Calculated properties

Compound	Case	Functional	Work function (3.0 per nm²) [eV]	Mean Bader charge per adsorbate (3.0 per nm²) [e]
an adlayer of PhEt on Ru(10-15)	1.35 nm² cell, PhEt: ethylbenzene	rev-vdW-DF2	3.31	-0.49